Computed values

CaGe (Cmcm) (-1.5% (001) biaxial strain) was studied in r2SCAN meta-GGA, where its density of states within about 0.2 eV of the Fermi level equals 0.350 states/eV per atom, its mean Fermi velocity equals 4.054 10⁵ m/s, its energy relative to the unstrained cell equals 4.020 meV/atom and its mean in-plane stress, positive in tension equals -1.816 GPa.

Within rev-vdW-DF2, Hf2ZrSe4Te2 (P3m1) (P = 1 GPa) is found to have a density of states within about 0.2 eV of the Fermi level of 0.240 states/eV per atom.

Within DFT (PBEsol), NbAu (P21/m) is found to have a density of states within about 0.2 eV of the Fermi level of 0.804 states/eV per atom and a mean Fermi velocity of 5.076 10⁵ m/s.

Within AM05, AuCd-type MoPt (-2.4% (010) biaxial strain) is found to have a density of states within about 0.2 eV of the Fermi level of 0.766 states/eV per atom, a mean Fermi velocity of 3.496 10⁵ m/s, an energy relative to the unstrained cell of 35.05 meV/atom and a mean in-plane stress, positive in tension of -15.62 GPa.

Within HISS, TaNi6Cd (P4/mmm) is found to have a density of states within about 0.2 eV of the Fermi level of 0.347 states/eV per atom.

Ca2AuCu (Fm-3m) was studied in HSE06 hybrid DFT, where its density of states within about 0.2 eV of the Fermi level equals 0.688 states/eV per atom, its mean Fermi velocity equals 6.431 10⁵ m/s, its shear modulus (Hill average) equals 18.29 GPa, its Young's modulus (Hill average) equals 47.87 GPa, its elastic constant C11 equals 64.73 GPa and its elastic constant C12 equals 30.17 GPa.

Within DFT-LDA, LaAlSn2 (P-3m1) (with the lattice vectors of LaAlGe2) is found to have a density of states within about 0.2 eV of the Fermi level of 0.422 states/eV per atom.

Within AM05, TiAg2 (Cmcm) (remark: not the ground state) is found to have a density of states within about 0.2 eV of the Fermi level of 0.580 states/eV per atom, a spin polarisation near the Fermi level of 14.66 % and a largest spin moment on one atom of 0.502 μB.

Within DFT (PBEsol), VNb2 (I4/mmm) is found to have a density of states within about 0.2 eV of the Fermi level of 1.553 states/eV per atom, a mean Fermi velocity of 3.981 10⁵ m/s, a Drude plasma energy (mean over directions) of 7.384 eV, a Drude plasma energy (in the basal plane) of 7.733 eV, a Drude plasma energy (along c) of 6.630 eV and a resistivity times mean free path, ρλ (mean over directions) of 4.588 10⁻¹⁶ Ω m².

MgAu2Al (Fm-3m) was studied in HISS, where its density of states within about 0.2 eV of the Fermi level equals 0.208 states/eV per atom and its mean Fermi velocity equals 15.74 10⁵ m/s.

Within HSE06+D3(BJ), WTiS3Te (P3m1) is found to have a density of states within about 0.2 eV of the Fermi level of 0.212 states/eV per atom, a spin polarisation near the Fermi level of 52.79 %, a shear modulus (Hill average) of 35.12 GPa, a Young's modulus (Hill average) of 89.39 GPa, an elastic constant C11 of 188.2 GPa and an elastic constant C12 of 66.58 GPa.

Ca2Co3Zn (R-3m) was studied in DFT (PBEsol), where its density of states within about 0.2 eV of the Fermi level equals 0.734 states/eV per atom, its spin polarisation near the Fermi level equals -46.42 %, its shear modulus (Hill average) equals 37.71 GPa, its Young's modulus (Hill average) equals 99.27 GPa, its elastic constant C11 equals 158.7 GPa and its elastic constant C12 equals 79.10 GPa.

Within r2SCAN meta-GGA, Ti2ZnSn (P4/mmm) (with the lattice vectors of Ti2ZnAl) is found to have a density of states within about 0.2 eV of the Fermi level of 0.753 states/eV per atom, a mean Fermi velocity of 3.362 10⁵ m/s, a Drude plasma energy (mean over directions) of 4.228 eV, a Drude plasma energy (in the basal plane) of 4.628 eV, a Drude plasma energy (along c) of 3.287 eV and a resistivity times mean free path, ρλ (mean over directions) of 10.75 10⁻¹⁶ Ω m².

Within HISS, zinc-blende cobalt mononitride is found to have a density of states within about 0.2 eV of the Fermi level of 0.613 states/eV per atom and a mean Fermi velocity of 5.681 10⁵ m/s.

Within HSE06 hybrid DFT, L12 FePd3 (Pm-3m) (at 5 GPa) is found to have a density of states within about 0.2 eV of the Fermi level of 0.354 states/eV per atom, a spin polarisation near the Fermi level of -37.48 % and a largest spin moment on one atom of 3.827 μB. In the lab, FePd3 (Pm-3m) at ambient pressure shows an ordered moment of 2.86 μB (for Fe, ordered alloy, neutron diffraction).

Within r2SCAN meta-GGA, SrTa2Pt2 (I4/mmm) is found to have a density of states within about 0.2 eV of the Fermi level of 0.508 states/eV per atom, a Drude plasma energy (mean over directions) of 4.191 eV, a Drude plasma energy (in the basal plane) of 4.163 eV, a Drude plasma energy (along c) of 4.245 eV, a resistivity times mean free path, ρλ (mean over directions) of 16.34 10⁻¹⁶ Ω m² and a resistivity times mean free path, ρλ (in the basal plane) of 17.14 10⁻¹⁶ Ω m².